low-cristobalite SiO$_{2}$ (101) facet carrying trimethylsilyloxy groups at 2.4/nm² and OH at 2.4/nm², C atom (in a molecule with no bond to the surface; bonded to 3 H and O) of intact adsorbed MeOH, surface coverage 0.61 nm⁻² by PBEsol ΔSCF on r2SCAN+rVV10 geometries (remark: its lab check passed, but had no case like this; one of several forms of this termination) -> carbon 1s ionisation energy referred to the adsorbate-free surface's vacuum level after calibration against a single measured line 291.16 eV
0.5 ML O(3-fold hollow)/Mo(110)-(2×1), C atom (bonded to H and 2 C; C-C 1.37 to 1.44 Å; one of 2 alike) of intact adsorbed MgCp2, surface coverage 0.89 nm⁻² by RPBE ΔSCF on r2SCAN+rVV10 geometries (remark: its lab check passed, but had no case like this; partly dissociated, with a bond stretched by over 18%) -> C 1s XPS peak position on a Fermi-referenced binding-energy scale calibrated with one measured line 283.99 eV
bare (0001) surface of α-Al$_{2}$O$_{3}$, C atom (in C4H12NSi; bonded to 3 H and N; one of 2 alike) of the adsorbed product of the step SiMe2(NMe2)2 → SiMe2(NMe2)* + NMe2*, surface coverage 0.73 nm⁻² by r2SCAN ΔSCF on r2SCAN+rVV10 geometries (remark: its lab check passed, but had no case like this; the product may have lower forms) -> carbon 1s ionisation energy referred to the adsorbate-free surface's vacuum level after calibration against a single measured line 290.69 eV
(111) surface of iridium with 25% of its fcc hollows occupied by oxygen in a 2×2 superstructure, C atom (bonded to 3 H and C; 1.8 Å above the adsorbate-free surface's top heavy atom) of intact adsorbed C2H6, surface coverage 0.98 nm⁻² by r2SCAN ΔSCF on r2SCAN+rVV10 geometries -> C 1s XPS peak position on a Fermi-referenced binding-energy scale calibrated with one measured line 283.48 eV
hydroxylated monoclinic HfO$_{2}$ (-111) facet with 2.3 terminal OH and 2.3 μ-OH groups per nm², C atom (bonded to H and 2 C; one of 5 alike) of intact adsorbed aniline, surface coverage 0.76 nm⁻² by r2SCAN ΔSCF on r2SCAN+rVV10 geometries (remark: its lab check passed, but had no case like this) -> carbon 1s ionisation energy referred to the adsorbate-free surface's vacuum level after calibration against a single measured line 289.86 eV
Si(100)-(2×1), with one OH and one H on each dimer, and every OH on the same side of the row, C atom (in C5H2F6O2; bonded to H and 2 C) of reacted hexafluoroacetylacetone (enol) (inserted into a surface Si-Si bond), coverage 0.85 per nm² by PBEsol ΔSCF on r2SCAN+rVV10 geometries (remark: its lab check passed, but had no case like this; other products may be lower) -> carbon 1s ionisation energy referred to the adsorbate-free surface's vacuum level after calibration against a single measured line 289.38 eV
clean a-InGaZnO$_{4}$ slab, C atom (in C2H5S; bonded to 2 H, C and S) of reacted EtSH (split into C2H5S (on Zn) and H (on O)), surface coverage 0.86 nm⁻² by PBEsol ΔSCF on r2SCAN+rVV10 geometries (remark: its lab check passed, but had no case like this; one small patch, and a learned potential made the glass; other products may be lower) -> carbon 1s ionisation energy referred to the adsorbate-free surface's vacuum level after calibration against a single measured line 291.05 eV
bare Ru(0001), C atom (bonded to 3 H and C; one of 3 alike) of intact adsorbed (2,4-dimethylpentadienyl)(ethylcyclopentadienyl)ruthenium, coverage 0.99 per nm² by RPBE ΔSCF on r2SCAN+rVV10 geometries (remark: its lab check passed, but had no case like this; partly dissociated, with a bond stretched by over 18%) -> C 1s XPS peak position on a Fermi-referenced binding-energy scale calibrated with one measured line 285.03 eV